First-principles data

At the AM05 level, W5Mo3 (P2) (at 8 GPa) shows a density of states within about 0.2 eV of the Fermi level of 0.490 states/eV per atom.
At the r2SCAN+rVV10 level, V2Hf3CN4 (R-3m, rhombohedral) shows a density of states within about 0.2 eV of the Fermi level of 0.441 states/eV per atom.
At the MS2 level, CdHgSb (F-43m, cubic) shows a density of states within about 0.2 eV of the Fermi level of 0.512 states/eV per atom and a mean Fermi velocity of 8.972 10⁵ m/s.
According to DFT (PBEsol), simple cubic bismuth has a density of states within about 0.2 eV of the Fermi level of 0.535 states/eV per atom and a mean Fermi velocity of 17.15 10⁵ m/s.
At the DFT (PBE) level, Rb4PCl (P-6m2, hexagonal) shows a density of states within about 0.2 eV of the Fermi level of 0.079 states/eV per atom.
At the DFT (PBEsol) level, ordered Hf0.5Ti0.5Ge (Amm2, orthorhombic) (+3% biaxial strain in the (001) plane) shows a density of states within about 0.2 eV of the Fermi level of 0.480 states/eV per atom, an energy relative to the unstrained cell of 19.83 meV/atom and a mean in-plane stress, positive in tension of 5.567 GPa.
According to optB88-vdW, Si2CSn (Pmm2, orthorhombic) has a density of states within about 0.2 eV of the Fermi level of 0.267 states/eV per atom and a mean Fermi velocity of 8.051 10⁵ m/s.
According to DFT (PBEsol), PtNiSi2 (Pmn21) has a density of states within about 0.2 eV of the Fermi level of 0.275 states/eV per atom.
At the DFT (PBE) level, CrHfN2 (P-6m2, hexagonal) (remark: doubtful) shows a density of states within about 0.2 eV of the Fermi level of 0.423 states/eV per atom.
At the DFT (PBE) level, MoHfCN (R3m, rhombohedral) shows a density of states within about 0.2 eV of the Fermi level of 0.396 states/eV per atom and a mean Fermi velocity of 4.998 10⁵ m/s.
At the DFT-LDA level, VGaO2Se2 (P-6m2, hexagonal) (remark: doubtful) shows a density of states within about 0.2 eV of the Fermi level of 0.553 states/eV per atom.
At the DFT (PBEsol) level, InGa2PSb2 (P3m1, trigonal) (on the lattice of Ga2InAsSb2) shows a density of states within about 0.2 eV of the Fermi level of 0.107 states/eV per atom.
According to DFT (PBE), TiMoN2 (P-6m2) has a density of states within about 0.2 eV of the Fermi level of 0.335 states/eV per atom and a mean Fermi velocity of 2.128 10⁵ m/s.
At the r2SCAN+SOC level, CuPtZr2 (P4/mmm, tetragonal) shows a density of states within about 0.2 eV of the Fermi level of 0.856 states/eV per atom.
At the DFT (PBE) level, LaN (lanthanum nitride) (Fm-3m, cubic) (on the lattice of TmN) shows a density of states within about 0.2 eV of the Fermi level of 0.366 states/eV per atom, a shear modulus (Hill average) of 70.67 GPa, a Young's modulus (Hill average) of 196.3 GPa, an elastic constant C11 of 523.2 GPa, an elastic constant C12 of 181.3 GPa and an elastic constant C44 of 35.34 GPa.
At the r2SCAN+rVV10 level, PbBeSTe (R3m, rhombohedral) (remark: doubtful) shows a density of states within about 0.2 eV of the Fermi level of 0.246 states/eV per atom.
At the DFT-LDA level, Hf2ZrC2N (P3m1, trigonal) (on the lattice of TiHf2C2N) shows a density of states within about 0.2 eV of the Fermi level of 0.164 states/eV per atom.
According to DFT (PBEsol), Co2Mn2N (P4/mmm, tetragonal) (+2% biaxial strain in the (110) plane) has a density of states within about 0.2 eV of the Fermi level of 1.258 states/eV per atom, a spin polarisation near the Fermi level of -9.39 %, a largest spin moment on one atom of 1.910 μB, an energy relative to the unstrained cell of 6.668 meV/atom and a mean in-plane stress, positive in tension of 6.065 GPa.
At the DFT-LDA level, RuNi (R-3m, rhombohedral) shows a density of states within about 0.2 eV of the Fermi level of 1.250 states/eV per atom and a mean Fermi velocity of 3.874 10⁵ m/s.
At the DFT (PBEsol) level, MnTaB2 (Amm2, orthorhombic) (+1.5% biaxial strain in the (010) plane, other dimensions held) shows a density of states within about 0.2 eV of the Fermi level of 0.511 states/eV per atom, a mean Fermi velocity of 3.022 10⁵ m/s, a spin polarisation near the Fermi level of 33.96 %, a largest spin moment on one atom of 1.840 μB, an energy relative to the unstrained cell of 7.794 meV/atom and a mean in-plane stress, positive in tension of 8.907 GPa.
At the DFT (PBEsol) level, YBaCuFeO5 (P4mm) shows a density of states within about 0.2 eV of the Fermi level of 0.248 states/eV per atom, a spin polarisation near the Fermi level of -10.72 % and a largest spin moment on one atom of 3.464 μB.
According to LAK, Pt4GeV (P-6m2) (+1.2% biaxial strain in the (0001) plane) (remark: doubtful: the average over energy may be far from the value at the Fermi level itself, and can even change the other way) has a density of states within about 0.2 eV of the Fermi level of 0.779 states/eV per atom.
At the DFT (PBE) level, PbGe9 (Imm2, orthorhombic) (remark: doubtful) shows a density of states within about 0.2 eV of the Fermi level of 0.075 states/eV per atom.
According to DFT-LDA, WSnSe4 (P-6m2, hexagonal) has a density of states within about 0.2 eV of the Fermi level of 0.324 states/eV per atom, a shear modulus (Hill average) of 21.49 GPa, a Young's modulus (Hill average) of 56.26 GPa, an elastic constant C11 of 122.5 GPa, an elastic constant C12 of 33.07 GPa and an elastic constant C13 of 29.88 GPa.
At the DFT-LDA level, GeSb2Se2Te2 (R-3m, rhombohedral) (+3% biaxial strain in the (0001) plane) shows a density of states within about 0.2 eV of the Fermi level of 0.205 states/eV per atom, an energy relative to the unstrained cell of 11.11 meV/atom and a mean in-plane stress, positive in tension of 2.087 GPa.
As measured, SrRuO3 (perovskite, Pnma) at ambient pressure has an ordered moment of 1.4 μB (for Ru, neutron diffraction). At the DFT-LDA level, cubic perovskite SRO (at 5 GPa) shows a density of states within about 0.2 eV of the Fermi level of 0.666 states/eV per atom, a spin polarisation near the Fermi level of 12.64 % and a largest spin moment on one atom of 0.889 μB.
According to DFT (PBEsol), CSi7 (Cm, monoclinic) (-1.5% biaxial strain in the (001) plane) has a density of states within about 0.2 eV of the Fermi level of 0.084 states/eV per atom, an energy relative to the unstrained cell of 5.202 meV/atom and a mean in-plane stress, positive in tension of -3.171 GPa.
At the DFT (PBE) level, PtRu3Ge2Si2 (Amm2) shows a density of states within about 0.2 eV of the Fermi level of 0.434 states/eV per atom.
According to rev-vdW-DF2, TaW2 (Fmmm) has a density of states within about 0.2 eV of the Fermi level of 0.454 states/eV per atom and a mean Fermi velocity of 7.729 10⁵ m/s.
According to DFT (PBE), Ag5CuSn2 (Pmm2) (+0.75% uniaxial strain along [100]) has a density of states within about 0.2 eV of the Fermi level of 0.290 states/eV per atom, an energy relative to the unstrained cell of 0.671 meV/atom and a uniaxial stress, positive in tension of 0.599 GPa.
According to r2SCAN meta-GGA, stannite-type ZnCu2GeTe4 (+2.4% biaxial strain in the (001) plane) (remark: doubtful) has a density of states within about 0.2 eV of the Fermi level of 0.051 states/eV per atom.
At the RPBE level, In2GaNAs2 (P3m1) shows a density of states within about 0.2 eV of the Fermi level of 0.113 states/eV per atom.